{"formula": "low-density a-InGaZnO4 model with ρ = 4.75 g·cm⁻³", "case": "O atom (neighbours Zn at 1.91 Å (which has 4 O), Zn at 1.96 Å (4 O), In at 2.09 Å (5 O)), pristine structure from quench run 2, 1 eV line broadening, absolute energy scale set by the measured peak of ZnO", "xc": "r2SCAN with a full core hole", "remark": "not checked against measurements; a learned potential made the glass", "X-ray absorption cross-section σ at O K-edge peak 1 of 4 [Mb]": 0.92, "σ_abs at O K-edge peak 2 of 4 [Mb]": 0.64, "O K-edge XANES peak cross-section (peak 3 of 4) [Mb]": 0.58, "O K-edge XAS peak cross-section (peak 4 of 4) [Mb]": 0.43}
{"formula": "non-crystalline In–Ga–Zn oxide with [In]:[Ga]:[Zn] = 5:1:3", "case": "O atom (neighbours Zn at 1.97 Å (which has 4 O), In at 2.11 Å (5 O), In at 2.16 Å (6 O), In at 2.52 Å (6 O)), pristine structure from quench run 1, 1 eV line broadening, absolute energy scale set by the measured peak of ZnO", "xc": "r2SCAN with half a core hole", "remark": "not checked against measurements; a learned potential made the glass", "X-ray absorption cross-section σ at O K-edge peak 1 of 4 [Mb]": 0.85, "σ_abs at O K-edge peak 2 of 4 [Mb]": 1.13, "O K-edge XANES peak cross-section (peak 3 of 4) [Mb]": 0.69, "O K-edge XAS peak cross-section (peak 4 of 4) [Mb]": 0.48}
{"formula": "amorphous indium gallium oxide with an atomic In:Ga ratio of 1:1", "case": "O atom (neighbours Ga at 1.87 Å (which has 4 O), Ga at 1.89 Å (5 O), In at 2.02 Å (5 O)), pristine structure from quench run 3, 1 eV line broadening, absolute energy scale set by the measured peak of ZnO", "xc": "LAK with a full core hole on r2SCAN geometries", "remark": "not checked against measurements; a learned potential made the glass", "X-ray absorption cross-section σ at O K-edge peak 1 of 5 [Mb]": 0.91, "σ_abs at O K-edge peak 2 of 5 [Mb]": 0.93, "O K-edge XANES peak cross-section (peak 3 of 5) [Mb]": 0.73, "O K-edge XAS peak cross-section (peak 4 of 5) [Mb]": 0.36, "O K-edge XAS peak cross-section (peak 5 of 5) [Mb]": 0.38}
{"formula": "non-crystalline In–Ga–Zn oxide with [In]:[Ga]:[Zn] = 1:3:6", "case": "O atom (neighbours Ga at 1.86 Å (which has 4 O), Zn at 1.95 Å (4 O), Zn at 2.00 Å (3 O), Zn at 2.24 Å (4 O); 2.69 Å from the defect) at an O vacancy (charge 0; the missing O was bonded to 4 Zn; nearest metals Zn at 1.6 Å, Zn at 1.7 Å, Zn at 1.8 Å, Zn at 1.9 Å and Zn at 2.7 Å), broadening of 1 eV, energy axis shifted so the ZnO peak matches experiment", "xc": "LAK with a full core hole on r2SCAN geometries", "remark": "not checked against measurements; a learned potential made the glass", "X-ray absorption cross-section σ at O K-edge peak 1 of 3 [Mb]": 1.26, "σ_abs at O K-edge peak 2 of 3 [Mb]": 0.75, "O K-edge XANES peak cross-section (peak 3 of 3) [Mb]": 0.47}
{"formula": "non-crystalline In–Ga–Zn oxide with [In]:[Ga]:[Zn] = 1:1:4", "case": "O atom (neighbours Ga at 1.83 Å (which has 4 O), Zn at 1.98 Å (4 O), In at 2.14 Å (5 O)), pristine structure from quench run 3, 1 eV line broadening, absolute energy scale set by the measured peak of ZnO", "xc": "r2SCAN with a full core hole", "remark": "not checked against measurements; a learned potential made the glass", "X-ray absorption cross-section σ at O K-edge peak 1 of 5 [Mb]": 0.94, "σ_abs at O K-edge peak 2 of 5 [Mb]": 1.00, "O K-edge XANES peak cross-section (peak 3 of 5) [Mb]": 0.87, "O K-edge XAS peak cross-section (peak 4 of 5) [Mb]": 0.46, "O K-edge XAS peak cross-section (peak 5 of 5) [Mb]": 0.45}
{"formula": "non-crystalline In–Ga–Zn oxide with [In]:[Ga]:[Zn] = 1:2:1", "case": "O atom (neighbours Ga at 1.82 Å (which has 4 O), Zn at 1.93 Å (4 O), In at 2.18 Å (6 O), Zn at 2.37 Å (5 O)), pristine structure from quench run 3, 1 eV line broadening, absolute energy scale set by the measured peak of ZnO", "xc": "LAK with a full core hole on r2SCAN geometries", "remark": "not checked against measurements; a learned potential made the glass", "X-ray absorption cross-section σ at O K-edge peak 1 of 4 [Mb]": 0.79, "σ_abs at O K-edge peak 2 of 4 [Mb]": 0.82, "O K-edge XANES peak cross-section (peak 3 of 4) [Mb]": 0.94, "O K-edge XAS peak cross-section (peak 4 of 4) [Mb]": 0.35}
{"formula": "Ga2O3 with an amorphous structure", "case": "O atom (neighbours Ga at 1.89 Å (which has 5 O), Ga at 1.90 Å (4 O), Ga at 1.93 Å (4 O); 3.84 Å from the defect) at an O vacancy (charge +2; the missing O was bonded to 3 Ga; nearest metals Ga at 1.7 Å, Ga at 2.0 Å, Ga at 2.0 Å, Ga at 3.0 Å and Ga at 3.5 Å), broadening of 1 eV, energy axis shifted so the ZnO peak matches experiment", "xc": "r2SCAN with a full core hole", "remark": "not checked against measurements; a learned potential made the glass; includes a lasting rearrangement of the glass", "X-ray absorption cross-section σ at O K-edge peak 1 of 3 [Mb]": 1.39, "σ_abs at O K-edge peak 2 of 3 [Mb]": 0.81, "O K-edge XANES peak cross-section (peak 3 of 3) [Mb]": 0.42}
{"formula": "amorphous In-Ga oxide (In:Ga = 3:1)", "case": "O atom (neighbours Ga at 1.90 Å (which has 5 O), In at 2.10 Å (5 O), In at 2.20 Å (6 O), In at 2.32 Å (6 O)), defect-free, quenched sample 3, 1 eV broadening, energy scale calibrated to ZnO's measured peak", "xc": "r2SCAN with half a core hole", "remark": "not checked against measurements; a learned potential made the glass", "X-ray absorption cross-section σ at O K-edge peak 1 of 2 [Mb]": 0.98, "σ_abs at O K-edge peak 2 of 2 [Mb]": 1.00}